Calculated properties

Q: What does HSE06 with spin-orbit coupling where it matters, at 300 K give for Ca6Sn2O [Fm-3m]?
A: The electron density-of-states effective mass (HSE06) is 0.39 mₑ.